With HSE06, we obtain for 4H-gallium monoarsenide a DIBL of the nFET of 45 mV/V, a channel electron mobility in the transport direction of 7110 cm²/(V s), a polar optical phonon scattering rate of channel electrons of 3.4 per ps and a SS (nFET) of 67 mV per decade.

Calculations on Cd2AuGaTe4 in I-42m (temperature: 600, bands: hse06, carriers: holes, doping: 19) with perturbation theory (r2SCAN) yield an ε∞ used in AMSET of 10.6.

With r2SCAN, we obtain for Na5Cr3O6 in R-3m a rigidity modulus of 28 GPa and a modulus of elasticity of 76 GPa.

Calculations on chalcopyrite lithium indium ditelluride in I-42d (wavelength: 470, thickness: 400, diameter: 20, bias: 0.8, gap: HSE06, bands: semilocal) with AMSET (on r2SCAN's bands) yield an electron drift mobility in the photodiode of 124.4 cm²/(V s) and a hole mobility in the photodiode of 27.5 cm²/(V s).

Calculations on SrCu9Al4 in I4/mcm with r2SCAN yield a phonon-limited resistivity at room temperature along the most conductive direction (r2SCAN) of 14.36 μΩ-cm, a resistivity anisotropy ρ_max/ρ_min (r2SCAN) of 1.79, a Ziman resistivity ρe-ph at T = 77 K (r²SCAN) of 2.97 μΩ-cm, a temperature coefficient of the phonon-limited resistivity at room temperature in r2SCAN of 0.370 % per K, a Drude relaxation time at room temperature (r2SCAN) of 12.0 fs and a ħω_p (r²SCAN) of 4.48 eV.

Calculations on CaMg2WN4 in Pmn21 with DD-r2SCANH with spin-orbit coupling yield a difference between the lowest direct and fundamental band gaps (E_dir − Eg) in DD-r2SCANH of 0.20 eV.

With r2SCAN, we obtain for the (101) surface of Ba2LaGaO5 in P21/c a surface energy γ of 0.91 J m-2.

With r2SCAN+rVV10, we obtain for Cu2HfSe3 in C2/m an enthalpy of formation of -0.85 eV atom⁻¹.

Calculations on nickel cobalt oxide in Imma with phonons alone in PBEsol, with the spins held in order, at 300 K yield a resistivity due to electron-phonon scattering at room temperature of 92.49 μΩ-cm and a mean free path of conduction electrons at room temperature limited by lattice vibrations alone of 3.7 nm.

Calculations on moly disilicide in Pnma with r2SCAN yield a phonon mean free path at 50% cumulative lattice thermal conductivity at room temperature (BTE, r2SCAN) of 61.4 nm, a four-phonon contribution to the total scattering rate of heat-carrying phonons at room temperature (BTE, r2SCAN) of 2.5 % and a r2SCAN isotope effect P = (κ_pure − κ_nat)/κ_nat on the lattice thermal conductivity at room temperature of 19.4 %.

With r2SCAN, we obtain for Ag3Ge2Si3P6 in I-43m a calculated density of 4.60 g cm⁻³, an energy above the lowest-energy combination of other phases of -35 meV/atom and a crystal binding energy relative to isolated atoms of 3.77 eV atom⁻¹.

Calculations on Pd3SnO8 in C2/m with r2SCAN yield an enthalpy of formation of -0.74 eV atom⁻¹.

With r2SCAN+rVV10, from the optical spectrum, we obtain for Cu2ZnBeTe4 in I-42m a plasma frequency of the Drude term of 3.74 eV.

Calculations on the Sr3Mg2CdZn3Sb6(102) surface in P2/m with r2SCAN yield an ionization potential of 4.04 eV.

Calculations on Hg2ZnIn6P5S4 in I-4m2 with r2SCAN+rVV10 yield an enthalpy of formation of -0.38 eV atom⁻¹.

With r2SCAN+rVV10, we obtain for MgBe7Te8 in F-43m a rigidity modulus of 34 GPa and a modulus of elasticity of 85 GPa.

Calculations on Au2Sn in P-3m1 with r2SCAN+rVV10 yield a V/N of 21.6 A^3/atom.

Calculations on Li5Zn2Ni3In5O15 in Cm with r2SCAN yield a net spin moment of 0.00 μB per atom.

Calculations on the tungstia(101) surface in I41md with r2SCAN+U yield a surface energy γ of 0.47 J m-2.

With r2SCANh, we obtain for Bi3AlO6 in Cmc21 a V/N of 15.2 A^3/atom.

With r2SCAN+rVV10, we obtain for Cs4Pd in Cmcm a bulk modulus B0 of 3 GPa.

Calculations on Fe4CoNi5 in P4/m with r2SCAN yield a V/N of 11.0 A^3/atom.

With PBEsol, we obtain for In11S16 in R-3m a calculated energy gap of 0.00 eV.

Calculations on Hf2SnO6 in Pbcn with r2SCAN yield a calculated density of 8.69 g cm⁻³, an energy above the lowest-energy combination of other phases of 28 meV/atom and a crystal binding energy relative to isolated atoms of 6.80 eV atom⁻¹.